DFT results

At the r²SCAN+rVV10 level, ruthenarsenite (ruthenium arsenide) shows a magnetization M of 0.00 μ_B/atom.

According to DFT-PBE, In2IBr (P4/mmm) has a magnetization M of 0.00 μ_B/atom.

According to DFT-PBE, NiMnWO6 (#163) has a magnetization M of 0.11 μ_B/atom.

According to r²SCAN+rVV10, Rb2NaAu3As2 (R3m) has a magnetization M of 0.00 μ_B/atom.

At the DFT-r2SCAN level, BaRhAsF (#129) (remark: the magnetic order is undecided) shows a magnetization M of 0.10 μ_B/atom.

According to DFT-PBE, K2CoS2 (#72) has a magnetization M of 0.00 μ_B/atom.

At the DFT-HSE06 level, glaserite-type NaBaPO4 shows a magnetization M of 0.00 μ_B/atom.

According to DFT-HSE06, A-type scandia has a magnetization M of 0.00 μ_B/atom.

According to DFT-PBE, CdRe3N6 (#146) has a magnetization M of 0.00 μ_B/atom.

According to r²SCAN+rVV10, MgAl2S4 (magnesium thioaluminate) (#82) has a magnetization M of 0.00 μ_B/atom.

According to DFT-r2SCAN, Li3NbO4 (lithium orthoniobate) (#63) has a magnetization M of 0.00 μ_B/atom.

At the DFT-r2SCAN level, GdFeNi5Si4 (Amm2) shows a magnetization M of 0.00 μ_B/atom.

At the DFT-PBE level, beta-B2O3 (Cmc21) shows a magnetization M of 0.00 μ_B/atom.

At the r²SCAN+U level, ScVF6 (Fm-3m) (remark: the magnetic order is undecided) shows a magnetization M of 0.00 μ_B/atom.

According to DFT-r2SCAN, Hf3Rh5 (#55) has a magnetization M of 0.00 μ_B/atom.

According to DFT-r2SCAN, Li5CuO3 (#66) has a magnetization M of 0.00 μ_B/atom.